r2SCAN+rVV10 predicts that C10H16Br2N2O2S in P-1 has a density-of-states mass of conduction electrons of 12 mₑ, a 300 K effective density of conduction-band states NC of 1.1e+21 per cm³, a CB1–CB2 separation of 0.00 eV, an effective mass of holes of 40 mₑ, a m*_DOS,h of 18 mₑ and a VB effective density of states at 300 K of 1.9e+21 per cm³.
r²SCAN gives monoclinic LaRhCuSn2 in P2_1/m an ε2^inter(0.5 eV) of 54, an ε2^inter(0.75 eV) of 39, an ε2^inter(1 eV) of 26, an ε2^inter(1.25 eV) of 20, an ε2^inter(1.5 eV) of 17 and an ε2^inter(2 eV) of 11.
r2SCAN shifted to the HSE06 gap gives Cm2ReO5 in I4/m a theoretical absorption onset relative to the band gap of 0.07 eV, a direct absorption onset at α = 10 μm⁻¹ of 3.07 eV, an α at 589 nm (direct transitions only) of 0.16 per μm and a η_max of an ideal 0.5 μm thick solar cell (direct transitions only) of 18.6 %.
r2SCAN+U predicts that monoclinic K2FeF5 in C2/m has an elastic stiffness C11 of 82.9 GPa, an elastic stiffness C12 of 30.4 GPa, an elastic stiffness C13 of 19.8 GPa, an elastic stiffness C22 of 79.2 GPa, an elastic stiffness C23 of 21.8 GPa and an elastic stiffness C33 of 60.4 GPa.
r²SCAN gives orthorhombic SrCu2P4 in Fddd a R at λ = 450 nm of 42 %, a R at λ = 550 nm of 42 %, a R at λ = 633 nm of 39 % and a R at λ = 650 nm of 38 %.
r2SCAN+rVV10 gives monoclinic Li3PaTi2Te6 in C2/m an electric field gradient Vzz at Ti of 3.40 ×10²¹ V/m², an electric field gradient asymmetry η at the titanium nucleus of 0.23, an abs(CQ) for Ti of 20.3 MHz and a maximum titanium nuclear quadrupole resonance (NQR) frequency of 4.33 MHz.
r²SCAN predicts that tetragonal MgBeH4 in I4_1/amd has a heat of formation of -0.17 eV per atom.
r2SCAN+rVV10 predicts that orthorhombic KNbO(SeO3)2 in Cmc2_1 has a Se–O nearest-neighbor distance of 1.64 Å, a Nb–O nearest-neighbor distance of 1.82 Å and a K–O nearest-neighbor distance of 2.63 Å.
r2SCAN+rVV10 shifted to the HSE06 gap predicts that monoclinic KSn3Cl7 in C2/m has a refractive index n (λ → ∞) of 2.15, a high-frequency relative permittivity of 4.62, a refractive index at 589 nm of 2.27, a zero-frequency electronic birefringence Δn(0) of 0.140, a birefringence at 589 nm of 0.189 and an Abbe value of 12.
r²SCAN predicts that tetragonal SrBeAsF in P4/nmm has an abs(CQ) for Be of 0.015 MHz, a maximum beryllium nuclear quadrupole resonance (NQR) frequency of 0.007 MHz, an electric field gradient Vzz at As of -3.15 ×10²¹ V/m², an electric field gradient asymmetry η at the arsenic nucleus of 0.00, an abs(CQ) for As of 23.7 MHz and a maximum arsenic nuclear quadrupole resonance (NQR) frequency of 11.8 MHz.
r²SCAN gives monoclinic K3OsO4(OH)2 in P2_1/m an O–H nearest-neighbor distance of 0.97 Å, an Os–O nearest-neighbor distance of 1.77 Å and a K–O nearest-neighbor distance of 2.63 Å.
r²SCAN gives Ti2Nb4Zn3C3 in C2/c a Fermi-level density of states of 0.56 per eV per atom.
r2SCAN+rVV10 gives Ag4Br3Cl2 in C2/c a heat of formation of -0.49 eV per atom.
r²SCAN gives rhombohedral Co4GaGe3 in R3 a mean Bader atomic volume of cobalt of 11.4 Å3, a mean Bader atomic volume of gallium of 11.8 Å3 and a mean Bader atomic volume of germanium of 13.5 Å3.
r²SCAN gives monoclinic ordered In0.75Ga0.25N in Cm a hole effective mass along [010] of 0.58 mₑ, a hole eff. mass (4° from c) of 1.7 mₑ and a hole eff. mass (4° from bc-plane normal) of 2.2 mₑ.
r²SCAN predicts that Cu3Zn5 in Cmmm has a plasma frequency ωp of 9.00 eV, a root-mean-square Fermi velocity of 13.9 ×10⁵ m/s, a λ × ρ0 of 8.64 ×10⁻¹⁶ Ω m², a lowest plasma frequency ωp of 8.88 eV, a max. plasma freq. of 9.14 eV and a best-axis ρλ of 8.25 ×10⁻¹⁶ Ω m².
r²SCAN predicts that YCoRuB2 in I-4m2 has a PDOS(EF) of yttrium 4d orbitals per eV per atom of Y of 0.21, a PDOS(EF) of cobalt 3d orbitals per eV per atom of Co of 0.33, a PDOS(EF) of ruthenium 4d orbitals per eV per atom of Ru of 0.21 and a PDOS(EF) of boron 2p orbitals per eV per atom of B of 0.098.
r²SCAN predicts that tetragonal LiLa2Ir4Ge3 in P-4m2 has an unscreened Drude plasma frequency ħω_p of 3.26 eV, a lowest unscreened intraband plasma energy over electric-field directions of 2.88 eV, a lowest-energy plasmon of 15.17 eV, a percentage of solar radiation absorbed by an opaque slab of 48 %, a luminous transmittance T_lum for a 10 nm thin film of 21 % and a hyperbolic window width of 0.00 eV.
r²SCAN gives monoclinic Hf2V4Zn3C3 in C2/c a ρ × λ (worst axis) of 35.1 ×10⁻¹⁶ Ω m² and a spin polarization of the current of -12 %.
r²SCAN predicts that cubic Yb4Mg4Fe3H22 in P-43m has a small-sphere absorption in water over the 400–700 nm range of 5.5 μm²/μm³ and a small-sphere absorption in water over the 700–1350 nm range of 4.4 μm²/μm³.
r2SCAN+U predicts that monoclinic ZnCr2O6 in C2/m has a largest magnetic moment from the spin density integrated over an atomic sphere of 0.81 μ_B.
r²SCAN predicts that monoclinic BiTa3O9 in P2_1/m has an electron effective mass along b of 0.63 mₑ, a [10−1]-direction electron mass of 1.1 mₑ and an electron effective mass me* at 23° to [101] of 3.0 mₑ.
r²SCAN predicts that hexagonal Ti4SnPN2 in P-6m2 (remark: metallic, and in good metals electrons carry most of the heat) has an electronic heat conductivity λe at 300 K by the Wiedemann–Franz–Lorenz law of 23 W m-1 K-1, a B/G of 1.74, a longitudinal elastic wave velocity (vl) of 7.30 km s⁻¹, a transverse sound velocity of 4.16 km s⁻¹, a vm of 4.63 km s⁻¹, a T_Debye of 582 K and a minimum lattice thermal conductivity κ_min of 1.6 W m-1 K-1.
r2SCAN + spin-orbit coupling gives sulfohalite (Na6(SO4)2ClF) a hole-band spin splitting of 0.00 meV, a linear spin-splitting coefficient for holes of 0.00 eV Å, a spin-orbit-induced spin splitting in the conduction band of 0.00 meV and a linear spin-splitting coefficient of the conduction band of 0.00 eV Å.